First-principles data

formula, symmetry, method, result
CrK3Rb3Cl8, C2/m, r2SCAN+U+rVV10, electron mass (along b) 5.3 m_e; electron mass (along c) 8.5 m_e
Pb2Se4H2, P1, r2SCAN+rVV10, electron mass (along [1−10]) 0.26 m_e; electron mass (at 20° from the normal to the ab plane) 0.39 m_e; electron mass (at 26° from [110]) 0.83 m_e
TaAc3O7, Cmcm, r²SCAN, electron mass (along c) 0.79 m_e; electron mass (along a) 14 m_e; electron mass (along b) 21 m_e
TaMnBa2O6, Pnma, r2SCAN+U, electron mass (along b) 0.36 m_e; electron mass (along a) 6.9 m_e; electron mass (along c) 7.5 m_e
C6H8N2OS, P21/c, r2SCAN+rVV10, electron mass (at 2° from [10−1]) 2.5 m_e; electron mass (at 22° from [101]) 5.0 m_e; electron mass (along b) 15 m_e
C3S8, P-1, r2SCAN+rVV10, electron mass (at 5° from a) 1.1 m_e; electron mass (at 14° from [01−1]) 2.3 m_e; electron mass (at 7° from [111]) 8.6 m_e
Ce2NI3, C2/m, r2SCAN+rVV10, electron mass (along b) 1.6 m_e; electron mass (at 11° from a) 3.6 m_e; electron mass (at 11° from the normal to the ab plane) 9.9 m_e
SrPdCl6, R-3m, r2SCAN+rVV10, electron mass (in the ab plane) 0.48 m_e; electron mass (along c) 0.32 m_e
IrLi2F6, P4_2/mnm, r²SCAN, electron mass (in the ab plane) 31 m_e; electron mass (along c) 13 m_e
NpU3Na3N8, R-3m, r²SCAN, electron mass (in the ab plane) 5.2 m_e
C28H18Br4CoF2N2O2, C2, r2SCAN+rVV10, electron mass (at 7° from [101]) 12 m_e
hurlbutite (CaBe2P2O8), -, r²SCAN, electron mass (at 20° from [101]) 0.53 m_e; electron mass (at 23° from [10−1]) 0.57 m_e; electron mass (along b) 0.58 m_e